A Zn atom (bonded to 4 O; to 5 O without the defect; 2.79 Å from the defect) at interstitial H (charge -1; as H on metal; nearest metals In at 1.8 Å, Ga at 2.3 Å, Ga at 2.7 Å, Zn at 2.8 Å and Zn at 3.0 Å) in amorphous InGaZnO_x (In/Ga/Zn molar ratio 4/2/3) was studied in DFT-r2SCAN (remark: not checked against measurements; a learned potential made the glass; usually not the lowest form at this charge; without the cell's charged background, about 0.2 eV higher per unit of positive charge; with the core hole its sign may differ), where its initial-state Zn 1s core-level binding energy shift relative to the Zn average in the defect-free film equals 0.14 eV and its Zn 1s binding energy shift without final-state effects, relative to the same atom in the absence of the defect equals 0.38 eV. Within PBE0-D3(BJ)/SMD//B3LYP-D4 with no outer waters, the reaction [Cu(H2O)6]²⁺ + H2NSO3⁻ ⇌ [Cu(H2NSO3)(H2O)5]⁺ + H2O in aqueous solution (ligand, in any protonation state: sulfamate) (remark: the same calculation in ωB97M-V/SMD missed its lab check; the method's mean absolute error on like measurements is 8.8 log units) is found to have a log10 K_assoc at T = 25 °C of 5.1. the fourth transition state in the aqueous cleavage of the Si-N bond of SiF3-N(SiH3)2 (a cluster model of silicon nitride) by water (helped by H2SO4) (3 further explicit waters, etchant at 1 mol/L, its parts already together, associative path; at this point: Si-O breaks and 2 H transfers) was studied in B3LYP-D4/C-PCM, where its Si–N distance to the leaving group equals 1.874 Å and its magnitude of the imaginary wavenumber equals 58 1/cm. Si vacancy in YSi in Cmcm was studied in DFT-r2SCAN (remark: this method missed its lab check on diffusion in compounds; uses lower magnetic states in which it wasn't relaxed), where its effective formation energy at 300 °C and exact stoichiometry equals 2.08 eV. A C_{Ga} center in zinc blende GaAs (q = -1, without phonon-carrier scattering) was studied in HSE06 (partly with r2SCAN force constants) + T-matrix and Boltzmann transport (remark: the same calculation in r2SCAN missed its lab check on dopants that give free carriers; the defect's scattering is probably a little low; from a small supercell, whose images affect the defect strongly; the force constants are rough), where its lattice heat conductivity for 1 × 10¹⁷ defects per cubic centimetre at room temperature equals 46.1 W/(m K), its κ_lat(300 K) at a defect concentration of 1×10¹⁸ cm⁻³ equals 45.5 W/(m K), its phonon thermal conductivity at room temperature and a defect density of 1 × 10¹⁹ cm⁻³ equals 40.3 W/(m K), its phononic thermal conductivity at room temperature with 1 × 10²⁰ defects per cubic centimeter equals 22.7 W/(m K) and its phonon heat conductivity for 1 × 10²¹ defects per cubic centimeter at room temperature equals 7.88 W/(m K). A Ga atom (bonded to 4 O at 1.78 to 1.89 Å) in amorphous InGaZnO4 (cooled at 3 K/ps) (defect-free, quenched sample 8) was studied in r2SCAN with semicore states (remark: such values missed their lab check; a learned potential made the glass), where its nuclear quadrupole coupling constant C_Q of ⁷¹Ga equals 18.0 MHz. An In atom (bonded to 6 O; 3.66 Å from the defect) at interstitial H (charge -1; as H on metal; nearest metals Zn at 1.7 Å, Zn at 1.7 Å, Zn at 2.9 Å, In at 2.9 Å and Zn at 3.1 Å) in In-Zn-O in the amorphous phase (In:Zn at. ratio 1:3) was studied in LAK on r2SCAN geometries (remark: such values missed their lab check, which had only other elements; a learned potential made the glass; usually not the lowest form at this charge), where its indium-115 quadrupolar coupling C_Q equals 105 MHz. An O atom (bonded to 2 In, 1 Ga and 1 Zn; 3.76 Å from the defect) at an O vacancy holding one H (charge +1; as H on metal; the missing O was bonded to 3 In and 1 Ga; nearest metals In at 2.0 Å, In at 2.2 Å, In at 2.3 Å, Ga at 2.8 Å and Zn at 3.2 Å) in amorphous InGaZnO_x (In/Ga/Zn molar ratio 3/1/2) was studied in DFT-r2SCAN (remark: not checked against measurements; a learned potential made the glass; without the cell's charged background, about 0.2 eV higher per unit of positive charge; with the core hole its sign may differ), where its initial-state O 1s core-level binding energy shift relative to the O average in the defect-free film equals -0.18 eV and its O 1s binding energy shift without final-state effects, relative to the same atom in the absence of the defect equals 0.00 eV.